SrB<sub>6</sub> (strontium hexaboride) (#221) / HSE06 hybrid DFT / formation energy -0.48 eV/atom [measured: formation enthalpy -50.4 kcal/mol (298 K)]
MgPd<sub>5</sub>Cd<sub>2</sub> (#139), with the lattice vectors of MgPd<sub>5</sub>Zn<sub>2</sub> / r2SCAN meta-GGA / bulk modulus B<sub>0</sub> 218 GPa
InGa<sub>3</sub>As<sub>2</sub>Bi<sub>2</sub> (#25) / N12 / atomic volume 28.6 A^3/atom
ZrTiSe<sub>4</sub> (#10), biaxially strained by -3% in the (001) plane, cell otherwise fixed / r2SCAN+rVV10 / DOS near E<sub>F</sub> (about ±0.2 eV) 0.139 states/eV per atom
InGa<sub>6</sub>As<sub>7</sub> (#160) / r2SCAN meta-GGA / electron effective mass m* 0.04 mₑ
ZrMoSn2S8 (C2/m) / AM05 / DOS near E<sub>F</sub> (about ±0.4 eV) 0.463 states/eV per atom
Ag<sub>2</sub>MgGeS<sub>2</sub>Se<sub>2</sub> (#42) / r2SCAN meta-GGA / electron effective mass m* 0.17 mₑ
C<sub>3</sub>H<sub>5</sub>N<sub>5</sub> (#14) / HSE06+D3(BJ) (remark: without LO-TO splitting) / highest optical phonon frequency at Γ 3341 1/cm
NaBaTiBiO6 (F-43m) / rMS-RPBEl / calculated VBM–CBM gap 0.73 eV
Hf<sub>2</sub>NbSnS<sub>8</sub> (#10), uniaxial [001] strain of -1% / r2SCAN+D3(BJ) / cell length a 5.879 Å / lattice constant b 3.567 Å / c-axis length 12.40 Å / density ρ 5.269 g/cc / ⟨d<sub>NN</sub>⟩ 2.507 Å / minimum distance from Nb to its nearest neighbors 2.472 Å
GeBiSbTe4 (Cm) / r2SCAN+rVV10 / minimum distance from Sb to its nearest neighbors 2.963 Å / maximum distance from Sb to its first-shell neighbors 3.226 Å
Ca2LaScCu2Se6 (Pm) / r2SCAN meta-GGA / atomic volume 24.2 A^3/atom
Zr<sub>2</sub>PtNiSi<sub>4</sub> (#6) / DFT (PBEsol) / DOS near E<sub>F</sub> (about ±0.4 eV) 0.496 states/eV per atom
Pd3Mn7 (C2/m) / DFT (PBEsol) (remark: doubtful) / DOS near E<sub>F</sub> (about ±0.2 eV) 1.134 states/eV per atom / spin polarisation of the electronic states near the Fermi level 1.88 % / largest atomic spin magnetic moment 3.024 μ_B
CaCr7O12 (Im-3) / SevenNet-0 (machine-learned potential) (remark: without LO-TO splitting) / highest optical phonon frequency at Γ 487 1/cm
alpha-magnesium sesquicarbide / HSE06 hybrid DFT / atomic volume 12.5 A^3/atom
Pb2Ge3HgTe6 (C2/m) / PET-OMAD-S (machine-learned potential) (remark: without LO-TO splitting) / highest optical phonon frequency at Γ 140 1/cm
ScSb3Se4TeS (Pm), at 3 GPa / rev-vdW-DF2 (remark: doubtful: the gap is so narrow that the bands may be crossed or inverted) / calculated VBM–CBM gap 0.08 eV
MgCl<sub>2</sub> (magnesium dichloride), sheet, biaxially strained in plane by +1% / HSE12s (remark: doubtful) / hole conductivity effective mass (directional harmonic mean) 1.016 mₑ
zinc-blende GaN (F-43m) / GW (G0W0 from PBEsol) / calculated VBM–CBM gap 2.91 eV [measured: band gap 3.28 eV (zincblende)]
Pt<sub>4</sub>NiCd (#123) / DFT (PBEsol) (remark: without LO-TO splitting) / highest optical phonon frequency at Γ 247 1/cm
PuI3, sheet / DFT-LDA / magnetic moment per atom 1.25 μB per atom
HfZr<sub>3</sub>Co<sub>4</sub>Pd<sub>4</sub>In<sub>4</sub> (#215) / DFT-LDA / DOS near E<sub>F</sub> (about ±0.4 eV) 0.809 states/eV per atom / spin polarisation of the electronic states near the Fermi level -9.36 % / largest atomic spin magnetic moment 0.590 μ_B
Al5Ga3P4As4 (P1), -1.5% uniaxial strain along [100] / DFT (PBEsol) / atomic volume 17.2 A^3/atom